Relaxed structures from a DFT study of cyclo[CH2CH2CH2CH2CHCH] adsorbed on Ir(100)

They can include metastable forms and reference structures, such as a clean host or a free molecule. Learned potentials proposed many of the starting structures, and made any amorphous part.

A slab (C6H10Ir80), relaxed in rev-vdW-DF2 with the first 48 atoms held:
96
Lattice="10.9144 0 0 0 10.9144 0 0 0 25" pbc="T T F"
Ir 0 0 6
Ir 2.729 0 6
Ir 5.457 0 6
Ir 8.186 0 6
Ir 0 2.729 6
Ir 2.729 2.729 6
Ir 5.457 2.729 6
Ir 8.186 2.729 6
Ir 0 5.457 6
Ir 2.729 5.457 6
Ir 5.457 5.457 6
Ir 8.186 5.457 6
Ir 0 8.186 6
Ir 2.729 8.186 6
Ir 5.457 8.186 6
Ir 8.186 8.186 6
Ir 1.364 1.364 7.929
Ir 4.093 1.364 7.929
Ir 6.822 1.364 7.929
Ir 9.55 1.364 7.929
Ir 1.364 4.093 7.929
Ir 4.093 4.093 7.929
Ir 6.822 4.093 7.929
Ir 9.55 4.093 7.929
Ir 1.364 6.822 7.929
Ir 4.093 6.822 7.929
Ir 6.822 6.822 7.929
Ir 9.55 6.822 7.929
Ir 1.364 9.55 7.929
Ir 4.093 9.55 7.929
Ir 6.822 9.55 7.929
Ir 9.55 9.55 7.929
Ir 0 0 9.859
Ir 2.729 0 9.859
Ir 5.457 0 9.859
Ir 8.186 0 9.859
Ir 0 2.729 9.859
Ir 2.729 2.729 9.859
Ir 5.457 2.729 9.859
Ir 8.186 2.729 9.859
Ir 0 5.457 9.859
Ir 2.729 5.457 9.859
Ir 5.457 5.457 9.859
Ir 8.186 5.457 9.859
Ir 0 8.186 9.859
Ir 2.729 8.186 9.859
Ir 5.457 8.186 9.859
Ir 8.186 8.186 9.859
Ir 1.367 1.368 11.83
Ir 4.09 1.36 11.834
Ir 6.824 1.363 11.815
Ir 9.556 1.355 11.834
Ir 1.362 4.091 11.814
Ir 4.097 4.094 11.812
Ir 6.823 4.099 11.812
Ir 9.553 4.084 11.82
Ir 1.364 6.819 11.809
Ir 4.098 6.824 11.813
Ir 6.822 6.821 11.816
Ir 9.544 6.82 11.812
Ir 6.819 9.548 11.819
Ir 1.361 9.55 11.83
Ir 4.089 9.557 11.836
Ir 9.55 9.551 11.831
Ir 5.47 0.001 13.647
Ir 8.176 0.001 13.646
Ir 5.466 2.733 13.634
Ir 8.171 2.729 13.636
Ir 2.75 2.757 13.641
Ir 0 5.47 13.635
Ir 2.73 5.458 13.635
Ir 5.457 5.458 13.639
Ir 8.187 5.456 13.64
Ir 2.731 8.162 13.631
Ir 5.459 8.183 13.639
Ir 8.184 8.184 13.64
Ir 10.91 8.168 13.634
Ir 0.018 0.001 13.705
Ir 2.708 0.002 13.694
Ir 10.901 2.76 13.662
H 0.28 2.37 15.519
C 0.652 0.182 15.77
C 2.118 10.769 15.764
H 2.248 9.682 15.905
H 2.723 2.645 16.022
H 0.045 10.284 16.206
C 0.234 1.528 16.326
H 4.082 0.562 16.375
H 10.089 1.517 16.618
C 3.037 0.614 16.722
C 2.607 2.052 16.967
C 1.15 2.103 17.411
H 0.834 3.13 17.65
H 3.01 0.072 17.69
H 3.268 2.536 17.703
H 1.025 1.502 18.332

A slab (C6H10Ir80), relaxed in rev-vdW-DF2 with the first 48 atoms held:
96
Lattice="10.9144 0 0 0 10.9144 0 0 0 25" pbc="T T F"
Ir 0 0 6
Ir 2.729 0 6
Ir 5.457 0 6
Ir 8.186 0 6
Ir 0 2.729 6
Ir 2.729 2.729 6
Ir 5.457 2.729 6
Ir 8.186 2.729 6
Ir 0 5.457 6
Ir 2.729 5.457 6
Ir 5.457 5.457 6
Ir 8.186 5.457 6
Ir 0 8.186 6
Ir 2.729 8.186 6
Ir 5.457 8.186 6
Ir 8.186 8.186 6
Ir 1.364 1.364 7.929
Ir 4.093 1.364 7.929
Ir 6.822 1.364 7.929
Ir 9.55 1.364 7.929
Ir 1.364 4.093 7.929
Ir 4.093 4.093 7.929
Ir 6.822 4.093 7.929
Ir 9.55 4.093 7.929
Ir 1.364 6.822 7.929
Ir 4.093 6.822 7.929
Ir 6.822 6.822 7.929
Ir 9.55 6.822 7.929
Ir 1.364 9.55 7.929
Ir 4.093 9.55 7.929
Ir 6.822 9.55 7.929
Ir 9.55 9.55 7.929
Ir 0 0 9.859
Ir 2.729 0 9.859
Ir 5.457 0 9.859
Ir 8.186 0 9.859
Ir 0 2.729 9.859
Ir 2.729 2.729 9.859
Ir 5.457 2.729 9.859
Ir 8.186 2.729 9.859
Ir 0 5.457 9.859
Ir 2.729 5.457 9.859
Ir 5.457 5.457 9.859
Ir 8.186 5.457 9.859
Ir 0 8.186 9.859
Ir 2.729 8.186 9.859
Ir 5.457 8.186 9.859
Ir 8.186 8.186 9.859
Ir 1.381 1.348 11.836
Ir 6.802 1.35 11.835
Ir 4.093 1.369 11.823
Ir 9.549 1.365 11.812
Ir 1.364 4.094 11.812
Ir 4.093 4.097 11.81
Ir 6.828 4.086 11.808
Ir 9.554 4.09 11.817
Ir 1.381 6.843 11.836
Ir 4.095 6.825 11.815
Ir 6.829 6.814 11.803
Ir 9.558 6.816 11.808
Ir 1.359 9.549 11.822
Ir 6.818 9.549 11.815
Ir 4.09 9.552 11.847
Ir 9.547 9.551 11.81
Ir 10.893 0.005 13.633
Ir 8.189 2.728 13.638
Ir 10.913 2.731 13.641
Ir 2.725 2.752 13.631
Ir 5.463 2.753 13.636
Ir 2.732 5.449 13.637
Ir 0.001 5.454 13.638
Ir 5.463 5.452 13.633
Ir 8.189 5.455 13.634
Ir 5.496 8.148 13.622
Ir 8.192 8.18 13.633
Ir 10.889 8.179 13.635
Ir 8.195 10.911 13.638
Ir 5.51 0.009 13.704
Ir 2.717 8.134 13.708
Ir 2.674 0.06 13.771
H 3.389 8.674 15.435
H 4.958 10.3 15.422
C 2.869 9.717 15.513
C 3.89 10.778 15.515
H 0.803 10.036 16.039
H 4.233 1.893 16.149
H 1.805 1.54 16.548
C 1.74 9.72 16.54
C 3.888 0.939 16.586
H 1.564 8.685 16.875
H 4.64 0.655 17.348
C 2.524 1.093 17.259
C 2.015 10.647 17.729
H 2.617 1.792 18.104
H 1.091 10.752 18.318
H 2.769 10.188 18.393

A slab (C6H10Ir80), relaxed in rev-vdW-DF2 with the first 48 atoms held:
96
Lattice="10.9144 0 0 0 10.9144 0 0 0 25" pbc="T T F"
Ir 0 0 6
Ir 2.729 0 6
Ir 5.457 0 6
Ir 8.186 0 6
Ir 0 2.729 6
Ir 2.729 2.729 6
Ir 5.457 2.729 6
Ir 8.186 2.729 6
Ir 0 5.457 6
Ir 2.729 5.457 6
Ir 5.457 5.457 6
Ir 8.186 5.457 6
Ir 0 8.186 6
Ir 2.729 8.186 6
Ir 5.457 8.186 6
Ir 8.186 8.186 6
Ir 1.364 1.364 7.929
Ir 4.093 1.364 7.929
Ir 6.822 1.364 7.929
Ir 9.55 1.364 7.929
Ir 1.364 4.093 7.929
Ir 4.093 4.093 7.929
Ir 6.822 4.093 7.929
Ir 9.55 4.093 7.929
Ir 1.364 6.822 7.929
Ir 4.093 6.822 7.929
Ir 6.822 6.822 7.929
Ir 9.55 6.822 7.929
Ir 1.364 9.55 7.929
Ir 4.093 9.55 7.929
Ir 6.822 9.55 7.929
Ir 9.55 9.55 7.929
Ir 0 0 9.859
Ir 2.729 0 9.859
Ir 5.457 0 9.859
Ir 8.186 0 9.859
Ir 0 2.729 9.859
Ir 2.729 2.729 9.859
Ir 5.457 2.729 9.859
Ir 8.186 2.729 9.859
Ir 0 5.457 9.859
Ir 2.729 5.457 9.859
Ir 5.457 5.457 9.859
Ir 8.186 5.457 9.859
Ir 0 8.186 9.859
Ir 2.729 8.186 9.859
Ir 5.457 8.186 9.859
Ir 8.186 8.186 9.859
Ir 1.343 1.381 11.836
Ir 4.091 1.364 11.812
Ir 6.836 1.379 11.836
Ir 9.549 1.361 11.822
Ir 1.361 4.095 11.815
Ir 4.091 4.092 11.811
Ir 6.818 4.092 11.822
Ir 9.55 4.093 11.844
Ir 1.372 6.83 11.802
Ir 4.1 6.827 11.809
Ir 6.837 6.801 11.835
Ir 9.551 6.818 11.815
Ir 6.821 9.549 11.812
Ir 9.549 9.548 11.811
Ir 1.37 9.558 11.809
Ir 4.095 9.552 11.816
Ir 2.731 0 13.638
Ir 2.738 2.731 13.637
Ir 5.434 2.725 13.636
Ir 0.039 5.497 13.622
Ir 2.734 5.463 13.634
Ir 5.433 5.462 13.637
Ir 0.005 8.192 13.633
Ir 2.731 8.189 13.634
Ir 5.457 8.189 13.638
Ir 8.188 8.195 13.637
Ir 0.005 10.891 13.637
Ir 5.451 10.909 13.637
Ir 8.182 10.891 13.636
Ir 0.055 2.718 13.706
Ir 8.175 5.512 13.706
Ir 8.136 2.679 13.76
H 10.449 3.368 15.429
H 8.805 4.989 15.437
C 9.383 2.887 15.507
C 8.341 3.916 15.511
H 7.689 0.599 16.112
H 6.073 2.188 16.124
H 10.022 1.04 16.418
H 6.486 4.526 16.426
C 9.336 1.875 16.633
C 7.331 3.851 16.639
C 7.923 1.344 16.902
C 6.822 2.43 16.908
H 9.727 2.383 17.537
H 7.836 4.248 17.542
H 7.93 0.786 17.851
H 6.272 2.428 17.861

A slab (C6H10Ir80), relaxed in rev-vdW-DF2 with the first 48 atoms held:
96
Lattice="10.9144 0 0 0 10.9144 0 0 0 25" pbc="T T F"
Ir 0 0 6
Ir 2.729 0 6
Ir 5.457 0 6
Ir 8.186 0 6
Ir 0 2.729 6
Ir 2.729 2.729 6
Ir 5.457 2.729 6
Ir 8.186 2.729 6
Ir 0 5.457 6
Ir 2.729 5.457 6
Ir 5.457 5.457 6
Ir 8.186 5.457 6
Ir 0 8.186 6
Ir 2.729 8.186 6
Ir 5.457 8.186 6
Ir 8.186 8.186 6
Ir 1.364 1.364 7.929
Ir 4.093 1.364 7.929
Ir 6.822 1.364 7.929
Ir 9.55 1.364 7.929
Ir 1.364 4.093 7.929
Ir 4.093 4.093 7.929
Ir 6.822 4.093 7.929
Ir 9.55 4.093 7.929
Ir 1.364 6.822 7.929
Ir 4.093 6.822 7.929
Ir 6.822 6.822 7.929
Ir 9.55 6.822 7.929
Ir 1.364 9.55 7.929
Ir 4.093 9.55 7.929
Ir 6.822 9.55 7.929
Ir 9.55 9.55 7.929
Ir 0 0 9.859
Ir 2.729 0 9.859
Ir 5.457 0 9.859
Ir 8.186 0 9.859
Ir 0 2.729 9.859
Ir 2.729 2.729 9.859
Ir 5.457 2.729 9.859
Ir 8.186 2.729 9.859
Ir 0 5.457 9.859
Ir 2.729 5.457 9.859
Ir 5.457 5.457 9.859
Ir 8.186 5.457 9.859
Ir 0 8.186 9.859
Ir 2.729 8.186 9.859
Ir 5.457 8.186 9.859
Ir 8.186 8.186 9.859
Ir 1.364 1.369 11.831
Ir 4.089 1.358 11.836
Ir 6.821 1.363 11.818
Ir 9.554 1.358 11.835
Ir 1.364 4.091 11.812
Ir 4.095 4.091 11.813
Ir 6.821 4.099 11.813
Ir 9.547 4.092 11.813
Ir 1.364 6.82 11.809
Ir 4.098 6.823 11.814
Ir 6.822 6.821 11.817
Ir 9.545 6.823 11.814
Ir 1.364 9.546 11.828
Ir 6.822 9.548 11.819
Ir 4.091 9.553 11.834
Ir 9.552 9.554 11.834
Ir 5.469 0.001 13.646
Ir 8.174 0.001 13.646
Ir 5.465 2.732 13.636
Ir 8.178 2.732 13.636
Ir 2.737 2.761 13.646
Ir 10.906 2.761 13.645
Ir -0.001 5.462 13.635
Ir 2.729 5.462 13.635
Ir 5.456 5.457 13.64
Ir 8.187 5.457 13.64
Ir 2.73 8.165 13.635
Ir 5.459 8.184 13.64
Ir 8.184 8.184 13.64
Ir 10.913 8.165 13.635
Ir 0.02 0.004 13.693
Ir 2.709 0.003 13.693
C 0.614 0.086 15.759
C 2.116 0.091 15.76
H 0.192 2.219 15.909
H 2.519 2.227 15.888
H 0.205 10.044 16.127
H 2.532 10.053 16.132
H 3.824 1.202 16.504
H 9.813 1.176 16.517
C 2.728 1.285 16.468
C 10.908 1.271 16.478
C 0.591 1.414 17.891
C 2.137 1.445 17.882
H 2.512 2.386 18.312
H 0.182 2.324 18.356
H 0.232 0.566 18.497
H 2.537 0.634 18.511

A slab (C6H10Ir80), relaxed in rev-vdW-DF2 with the first 48 atoms held:
96
Lattice="10.9144 0 0 0 10.9144 0 0 0 25" pbc="T T F"
Ir 0 0 6
Ir 2.729 0 6
Ir 5.457 0 6
Ir 8.186 0 6
Ir 0 2.729 6
Ir 2.729 2.729 6
Ir 5.457 2.729 6
Ir 8.186 2.729 6
Ir 0 5.457 6
Ir 2.729 5.457 6
Ir 5.457 5.457 6
Ir 8.186 5.457 6
Ir 0 8.186 6
Ir 2.729 8.186 6
Ir 5.457 8.186 6
Ir 8.186 8.186 6
Ir 1.364 1.364 7.929
Ir 4.093 1.364 7.929
Ir 6.822 1.364 7.929
Ir 9.55 1.364 7.929
Ir 1.364 4.093 7.929
Ir 4.093 4.093 7.929
Ir 6.822 4.093 7.929
Ir 9.55 4.093 7.929
Ir 1.364 6.822 7.929
Ir 4.093 6.822 7.929
Ir 6.822 6.822 7.929
Ir 9.55 6.822 7.929
Ir 1.364 9.55 7.929
Ir 4.093 9.55 7.929
Ir 6.822 9.55 7.929
Ir 9.55 9.55 7.929
Ir 0 0 9.859
Ir 2.729 0 9.859
Ir 5.457 0 9.859
Ir 8.186 0 9.859
Ir 0 2.729 9.859
Ir 2.729 2.729 9.859
Ir 5.457 2.729 9.859
Ir 8.186 2.729 9.859
Ir 0 5.457 9.859
Ir 2.729 5.457 9.859
Ir 5.457 5.457 9.859
Ir 8.186 5.457 9.859
Ir 0 8.186 9.859
Ir 2.729 8.186 9.859
Ir 5.457 8.186 9.859
Ir 8.186 8.186 9.859
Ir 1.363 1.368 11.812
Ir 4.097 1.362 11.834
Ir 6.815 1.36 11.836
Ir 9.548 1.37 11.813
Ir 1.359 4.095 11.812
Ir 4.095 4.095 11.815
Ir 6.824 4.09 11.819
Ir 9.551 4.094 11.816
Ir 1.374 6.825 11.82
Ir 4.102 6.828 11.834
Ir 6.821 6.821 11.83
Ir 9.552 6.816 11.812
Ir 1.366 9.548 11.814
Ir 6.822 9.547 11.83
Ir 9.553 9.55 11.809
Ir 4.09 9.553 11.83
Ir 0 0.001 13.636
Ir 2.701 0.021 13.642
Ir 8.21 0.003 13.631
Ir 0 2.728 13.639
Ir 2.725 2.737 13.634
Ir 5.456 2.741 13.647
Ir 8.189 2.731 13.639
Ir 2.728 5.442 13.636
Ir 5.456 5.447 13.646
Ir 0.001 5.458 13.64
Ir 8.188 5.456 13.64
Ir 8.204 8.181 13.634
Ir 10.903 8.186 13.635
Ir 2.698 8.172 13.663
Ir 5.457 8.204 13.704
Ir 5.456 10.894 13.693
H 3.093 8.472 15.519
C 5.282 8.835 15.768
C 5.611 10.3 15.762
H 6.699 10.429 15.9
H 2.824 10.909 16.028
H 6.093 8.228 16.206
C 3.935 8.419 16.325
H 4.91 1.35 16.381
H 3.944 7.359 16.614
C 4.856 0.304 16.725
C 3.418 10.791 16.973
C 3.366 9.333 17.414
H 5.4 0.272 17.691
H 2.937 0.537 17.71
H 2.339 9.019 17.655
H 3.969 9.205 18.333
